Computed values

[PET-OMAD-S (machine-learned potential)] Al1 Ga1 Hg1 Se2 Te2 (C2, monoclinic): energy relative to the composition-weighted average of HgGa2Se2Te2 and HgAl2Se2Te2 in their C2 forms = 3.157 meV per atom